Computed values

monoclinic DyWO4Cl in No. 12 was studied in r²SCAN, where its mh* along c equals 0.57 m0.
Within r²SCAN, Ti5Sn3Si in P63/mcm is found to have an electronic density of states N(EF) with SO coupling of 0.65 per eV per atom.
Within HSE06, monoclinic MgTiF5 in No. 15 is found to have a calculated energy band gap of 3.56 eV.
tetragonal MnRh5Pd2 in No. 139 was studied in r²SCAN, where its bulk modulus equals 225 GPa.